{"formula": "Zn₃MgO₄", "sg": "P4̄m2", "xc": "PBEsol", "remark": "without LO-TO splitting", "top zone-centre optical mode [cm^-1]": 595}
{"formula": "Ni2AgZn", "sg": "P4/mmm", "case": "at 6 GPa", "xc": "HISS", "remark": "without LO-TO splitting", "top zone-centre optical mode [cm^-1]": 258}
{"formula": "TaAg₃S₃Se", "sg": "R3m", "xc": "PBEsol", "remark": "without LO-TO splitting", "top zone-centre optical mode [cm^-1]": 390}
{"formula": "Zn₆NbTi", "sg": "P4/mmm", "xc": "PBEsol", "remark": "without LO-TO splitting", "top zone-centre optical mode [cm^-1]": 267}
{"formula": "In₂Ba₂O₅", "sg": "P4/mmm", "xc": "HSE06", "remark": "without LO-TO splitting", "top zone-centre optical mode [cm^-1]": 716}
{"formula": "V₂TiTaN₄", "sg": "Pmm2", "xc": "MACE-MPA-0 (machine-learned potential)", "remark": "without LO-TO splitting", "top zone-centre optical mode [cm^-1]": 558}
{"formula": "InSc₂N₃", "sg": "Pmmm", "xc": "r2SCAN", "remark": "without LO-TO splitting", "top zone-centre optical mode [cm^-1]": 629}
{"formula": "BaSiF₆", "sg": "Fm3̄m", "xc": "SevenNet-0 (machine-learned potential)", "remark": "without LO-TO splitting", "top zone-centre optical mode [cm^-1]": 692}
{"formula": "Tl₂YScTe₃S", "sg": "Pm", "xc": "PBEsol", "remark": "without LO-TO splitting", "top zone-centre optical mode [cm^-1]": 248}
{"formula": "Bi₃Y₃La₃Te₂Se", "sg": "Cm", "case": "at 2 GPa", "xc": "r2SCAN", "remark": "without LO-TO splitting", "top zone-centre optical mode [cm^-1]": 165}
{"formula": "RuCrNb₂", "sg": "Fm3̄m", "xc": "PBEsol", "remark": "without LO-TO splitting", "top zone-centre optical mode [cm^-1]": 247}
{"formula": "Rb2AsAgCl6", "sg": "Fm-3m", "xc": "CHGNet 0.3.0 (machine-learned potential)", "remark": "without LO-TO splitting", "top zone-centre optical mode [cm^-1]": 274}